Computed values

Within LDA, V_Al^0 in Co2AlPb2 (P-3m1) (calculated in a cell of 30 atoms) is found to have a density of states N(E) averaged over approximately EF ± 0.4 eV of 0.977 states/eV per atom and a spin polarisation near the Fermi level of -13.22 %.
Within GGA-PBE, Hg_Zn in ZnGeSb2 (P-4m2) (1 out of 8) is found to have an a-axis lattice constant of 4.350 Å, a lattice parameter c of 5.502 Å, an average of the 8 shortest interatomic distances from the doping site of 3.072 Å and a change in average atomic volume of 0.742 %.
Within r²SCAN, zinc blende InAs is found to have a highest Gamma-point phonon wavenumber of the calculated cell of 210.9 cm^-1.
Within GGA-PBEsol, a (100)-oriented slab of CrO2 (about 9 Å thick, with selenium in place of the outermost oxygen) is found to have a vacuum work function of 5.36 eV.
Within GGA-PBE, Cu_i^0 in GaAlAs2 (C222) (calculated in a cell of 24 atoms) is found to have a maximum atomic displacement in the host lattice of 0.112 Å.
Within GGA-PBEsol, P_As in Nb6AlAs (Pm-3) (1 out of 4) is found to have an a-axis lattice constant of 5.101 Å, an average of the 12 shortest interatomic distances from the doping site of 2.813 Å and a change in average atomic volume of -0.576 %.
Si_Al (next to 3 As and 1 Sb) in GaAl4As3Sb2 (Cm) (1 out of 12) was studied in r²SCAN, where its substitutional energy equals 2.07 eV.
Within HSE06@PBE, the (001) surface of ZrGeO4 (I41/a) (10.5 Å film) is found to have an ionisation energy of 8.81 eV.
Within PBE+D3(BJ), In_Pb (4-fold site) in PbZnSSe (P3m1) (1 out of 8) (remark: doubtful) is found to have a total spin moment ms of the cell of 0.141 μ_B and a largest atomic spin magnetic moment of 0.013 μ_B.
The (11-20) face of FeCoNi (P3m1) (6.1 Å thin film) was studied in GGA-PBE, where its vacuum work function equals 4.35 eV.
The (11-20) surface of Li2HfF6 (P-31m) (10.1 Å film) was studied in WC, where its ionisation energy equals 7.41 eV.
Within LDA, F_H in BaGa2H2 (P-3m1) (1 out of 12) (remark: doubtful: it includes the strain energy of another functional's geometry) is found to have a substitutional energy of -4.14 eV.
GeSnO4 (C2) was studied in GGA-PBEsol, where its V/N equals 18.6 Å^3/atom.
MgCdCu2O4 (Pm) was studied in HSE, where its magnetization M equals 0.25 μ_B/atom.
The (11-20) face of TlGaPAs (R3m) (6.2 Å thin film) was studied in HSE, where its calculated energy band gap equals 0.95 eV.
Within PBE+D3(BJ), VTaTe4 (P2/m) is found to have a density of states N(E) averaged over approximately EF ± 0.2 eV of 0.549 states/eV per atom, a spin polarisation near the Fermi level of 13.06 % and a largest atomic spin magnetic moment of 1.260 μ_B.